First-principles data

At the r2SCAN+rVV10 level, Al-substituted m-phase HfO2 (P21/c) with an Al cation fraction of 6.25% and a compensating O-vacancy fraction of 1.56% (+2% biaxial strain relative to the polar phase's (111) plane, lowest-energy orientation for this phase, one Hf30Al2O63 SQS cell) shows an effective coordination number of Al of 5.4, a mean interatomic distance from Al to its bonded neighbors of 1.947 Å, an effective coordination number of Hf of 6.6, a mean interatomic distance from Hf to its bonded neighbors of 2.117 Å, an effective coordination number of O of 3.3 and a mean interatomic distance from O to its bonded neighbors of 2.104 Å.